DFT results

compound	space group	functional	result	measured
trigonal GeSb4Se4	P-3m1, trigonal	r2SCAN+rVV10	ρ 5.93 g cm⁻³; E_compound − E_competing phases 35 meV per atom; atomization energy per atom 3.06 eV per atom; N(EF) 0.01 per eV per atom	-
orthorhombic KInAs4	Fdd2, orthorhombic	HSE	calculated band gap Eg 0.83 eV	-
Mg3Al4C4S	P63/mmc	r²SCAN	ρ 2.93 g cm⁻³; E_compound − E_competing phases 28 meV per atom; atomization energy per atom 4.82 eV per atom	-
monoclinic Tl3MoF6	C2/m, monoclinic	r2SCAN+U	ρ 7.14 g cm⁻³; E_compound − E_competing phases -5 meV per atom	-
monoclinic K6NaGeVO8	P21, monoclinic	HSE	magnetic moment 0.00 μ_B/atom	-
rhombohedral Bi2SnTe4	R-3m, rhombohedral	r2SCAN+rVV10	E_f -0.28 eV per atom	formation enthalpy -170.5 kJ/mol (298 K, EMF)
hexagonal Sc3Zr3CoIn2	P-62m, hexagonal	GGA-PBEsol	bulk modulus B 86 GPa	-
hexagonal ErCoGe	P-62m, hexagonal	r²SCAN	bulk modulus B 103 GPa	-